Calculations on Cl6LaU in P-6, #174 with hybrid DFT (HSE06) yield a magnitude of the largest U magnetic moment within atomic spheres of 2.78 μ_B. With hybrid DFT (HSE06), we obtain for Li3Mg2MoO6 in C2/m, #12 a magnitude of the largest Mo magnetic moment within atomic spheres of 0.52 μ_B. Calculations on Na11Zn2O8 in Pmm2 with hybrid DFT (HSE06) yield a magnitude of the largest O magnetic moment within atomic spheres of 0.22 μ_B and a magnitude of the largest Zn magnetic moment within atomic spheres of 0.11 μ_B. Calculations on Li2MnBr6 in R-3 with hybrid DFT (HSE06) yield a magnitude of the largest Mn magnetic moment within atomic spheres of 3.58 μ_B. With hybrid DFT (HSE06), we obtain for CaCo2Ge2 in I4/mmm a magnitude of the largest Co magnetic moment within atomic spheres of 1.65 μ_B. With hybrid DFT (HSE06), we obtain for SrVO3 in I4/mcm a magnitude of the largest V magnetic moment within atomic spheres of 0.76 μ_B. With hybrid DFT (HSE06), we obtain for F9Fe3K in Amm2, #38 a magnitude of the largest Fe magnetic moment within atomic spheres of 4.07 μ_B and a magnitude of the largest F magnetic moment within atomic spheres of 0.10 μ_B. With hybrid DFT (HSE06), we obtain for K2NiPd3F12 in P1 a magnitude of the largest Ni magnetic moment within atomic spheres of 1.74 μ_B and a magnitude of the largest Pd magnetic moment within atomic spheres of 1.44 μ_B. With hybrid DFT (HSE06), we obtain for F6FeNa in P4_2nm, #102 a magnitude of the largest Fe magnetic moment within atomic spheres of 2.54 μ_B. Calculations on SrAg2NiCl8 in P2/m with hybrid DFT (HSE06) yield a magnitude of the largest Ni magnetic moment within atomic spheres of 1.61 μ_B, a magnitude of the largest Ag magnetic moment within atomic spheres of 0.33 μ_B and a magnitude of the largest Cl magnetic moment within atomic spheres of 0.17 μ_B. With hybrid DFT (HSE06), we obtain for Co2(TeO3)Cl2 in P21/m a magnitude of the largest Co magnetic moment within atomic spheres of 2.60 μ_B. Calculations on Cs2USBr5 in I4mm with hybrid DFT (HSE06) yield a magnitude of the largest U magnetic moment within atomic spheres of 1.12 μ_B and a magnitude of the largest S magnetic moment within atomic spheres of 0.11 μ_B. Calculations on Al2Br8V in C2/c, #15 with hybrid DFT (HSE06) yield a magnitude of the largest V magnetic moment within atomic spheres of 2.59 μ_B. With hybrid DFT (HSE06), we obtain for Nb3AtBr7 in P3m1 a magnitude of the largest Nb magnetic moment within atomic spheres of 0.19 μ_B. Calculations on Na3Li3Fe2F12 in Ia-3d with hybrid DFT (HSE06) yield a magnitude of the largest Fe magnetic moment within atomic spheres of 4.14 μ_B. With hybrid DFT (HSE06), we obtain for BrS4V in C2/c, #15 a magnitude of the largest V magnetic moment within atomic spheres of 0.94 μ_B and a magnitude of the largest Br magnetic moment within atomic spheres of 0.17 μ_B. With hybrid DFT (HSE06), we obtain for Mn15NiO32 in R-3m, #166 a magnitude of the largest Mn magnetic moment within atomic spheres of 2.70 μ_B. With hybrid DFT (HSE06), we obtain for CoF5Tl in C2/c, #15 a magnitude of the largest Co magnetic moment within atomic spheres of 2.64 μ_B. Calculations on O8RbS2Sn in P-3, #147 with hybrid DFT (HSE06) yield a magnitude of the largest Sn magnetic moment within atomic spheres of 0.24 μ_B. With hybrid DFT (HSE06), we obtain for BaFe4LuO7 in P2_1, #4 a magnitude of the largest Fe magnetic moment within atomic spheres of 3.75 μ_B and a magnitude of the largest O magnetic moment within atomic spheres of 0.20 μ_B. With hybrid DFT (HSE06), we obtain for F6MnPu in Fm-3m, #225 a magnitude of the largest Mn magnetic moment within atomic spheres of 4.20 μ_B and a magnitude of the largest Pu magnetic moment within atomic spheres of 3.64 μ_B. With hybrid DFT (HSE06), we obtain for CaCl8Co2Cs in P-1, #2 a magnitude of the largest Co magnetic moment within atomic spheres of 2.75 μ_B and a magnitude of the largest Cl magnetic moment within atomic spheres of 0.19 μ_B. Calculations on BaVAs2O8 in P21/c with hybrid DFT (HSE06) yield a magnitude of the largest V magnetic moment within atomic spheres of 0.70 μ_B. Calculations on RbCdMnBr5 in C2/c with hybrid DFT (HSE06) yield a magnitude of the largest Mn magnetic moment within atomic spheres of 4.43 μ_B.